r2SCAN meta-GGA run on Na2CrMoO4 (P2/m, monoclinic) (remark: doubtful) finished: DOS within ~0.4 eV of EF = 0.073 states/eV per atom, electron spin polarization in an energy window around EF = 11.10 %, maximum site-projected spin moment = 2.508 Bohr magnetons
rVV10 run on TaW3SSe7 (P3m1, trigonal), neutral vacancy on the Se sublattice (site 6 of 7), cell size N_atoms = 36 finished: DOS within ~0.4 eV of EF = 0.240 states/eV per atom
HSE06 hybrid DFT run on FeNiAu2 (P4mm, tetragonal), neutral vacancy on the Au sublattice (next to 8 Au, 1 Fe and 4 Ni), cell size N_atoms = 32 finished: DOS within ~0.4 eV of EF = 0.321 states/eV per atom, electron spin polarization in an energy window around EF = -31.49 %, maximum site-projected spin moment = 3.488 Bohr magnetons
r2SCAN meta-GGA run on Nb8Rh (I4/mmm, tetragonal), neutral interstitial C atom, cell size N_atoms = 27 finished: DOS within ~0.4 eV of EF = 0.787 states/eV per atom
r2SCAN meta-GGA run on Ti3S5Te (P3m1, trigonal), substitutional Sb impurity at the Te site, 1/4 substitution finished: DOS within ~0.4 eV of EF = 0.347 states/eV per atom
r2SCAN+rVV10+SOC run on Ti2Pt3Zn2 (R-3m, rhombohedral), substitutional Ga impurity at the Zn site, 1/8 substitution finished: DOS within ~0.4 eV of EF = 0.526 states/eV per atom
DFT-LDA run on Ti3Pd5 (P4/mmm), Cd substituting for Ti (next to 9 Pd and 5 Ti), 16.7% Cd finished: DOS within ~0.4 eV of EF = 0.676 states/eV per atom
DFT (PBEsol) run on SrNb7O9 (P4/mmm, tetragonal), neutral vacancy on the Nb sublattice (site 1 of 3), cell size N_atoms = 34 finished: DOS within ~0.4 eV of EF = 0.249 states/eV per atom
HSE06 hybrid DFT run on ZrTi5C6 (C2/m, monoclinic), substitutional N impurity at the C site (site 1 of 2), 1/18 substitution finished: DOS within ~0.4 eV of EF = 0.108 states/eV per atom
DFT-LDA run on CaIn6Ga (P4/mmm, tetragonal), neutral interstitial B atom, cell size N_atoms = 32 finished: DOS within ~0.4 eV of EF = 0.450 states/eV per atom
DFT (PBEsol) run on HfGe2BiO8 (I-4m2) finished: DOS within ~0.4 eV of EF = 0.142 states/eV per atom, Hill-averaged shear modulus GH = 70.03 GPa, isotropic Young's modulus in the Voigt–Reuss–Hill (VRH) scheme = 185.2 GPa, C11 = 300.3 GPa, C12 = 64.47 GPa, C13 = 122.0 GPa
mTASK run on Ba4Mg4Pb3Ge (I4mm, tetragonal) finished: DOS within ~0.4 eV of EF = 0.040 states/eV per atom
r2SCAN meta-GGA run on Ti4GaC2S (P-6m2, hexagonal), substitutional Ge impurity at the Ga site, 1/4 substitution finished: DOS within ~0.4 eV of EF = 0.314 states/eV per atom
DFT-LDA run on Zr6TiC7 (R-3m, rhombohedral) finished: DOS within ~0.4 eV of EF = 0.170 states/eV per atom
DFT (PBEsol) run on InTeS (Cmcm, orthorhombic), substitutional Sb impurity at the Te site, 1/12 substitution finished: DOS within ~0.4 eV of EF = 0.205 states/eV per atom
DFT (PBEsol) run on YPdAl (Pnma), neutral N interstitial, 24-atom cell finished: DOS within ~0.4 eV of EF = 0.491 states/eV per atom
r2SCAN+rVV10 run on MgTiNi4 (F-43m, cubic), substitutional Co impurity at the Ni site, 1/16 substitution finished: DOS within ~0.4 eV of EF = 0.807 states/eV per atom
r2SCAN meta-GGA run on Hf4FeP (P4/mcc, tetragonal) finished: DOS within ~0.4 eV of EF = 0.843 states/eV per atom
DFT (PBEsol) run on CaAgGa4 (C2/m, monoclinic) finished: DOS within ~0.4 eV of EF = 0.371 states/eV per atom, Hill-averaged shear modulus GH = 15.80 GPa, isotropic Young's modulus in the Voigt–Reuss–Hill (VRH) scheme = 43.71 GPa, Hill-averaged Poisson ratio = 0.384, aggregate compressional wave velocity VP = 3.692 km/s, polycrystalline shear wave velocity = 1.605 km/s
DFT (PBEsol) run on YZrZn (Cmcm, orthorhombic) finished: DOS within ~0.4 eV of EF = 0.824 states/eV per atom
BEEF-vdW run on MnAl6 (Cmcm), Ga substituting for Mn, 1 in 4 finished: DOS within ~0.4 eV of EF = 0.416 states/eV per atom
BEEF-vdW run on HfRh2Zn (P4/mmm, tetragonal), neutral vacancy on the Hf sublattice, cell size N_atoms = 32 finished: DOS within ~0.4 eV of EF = 0.315 states/eV per atom
BEEF-vdW run on HfCuGeSi (P4/nmm, tetragonal), neutral Hf interstitial, cell size N_atoms = 32 finished: DOS within ~0.4 eV of EF = 0.269 states/eV per atom
HSE06 hybrid DFT run on V3Al2C (P4_132, cubic), substitutional B impurity at the C site, dopant: B, 12.5% finished: DOS within ~0.4 eV of EF = 0.361 states/eV per atom